{"compound": "O vacancy with added NH near the interface of SiO2 on the polar faces of 4H-SiC", "system": "0.7 Å deep in amorphous SiO₂ measured from interface 2, SiO₂ on the (0001̄) C face of 4H-SiC", "method": "TASK", "remark": "one site in one model; the same calculation in HSE06 missed its lab check", "trap energy ET − EV for the +1/0 transition, with EV of 4H-SiC [eV]": 0.04}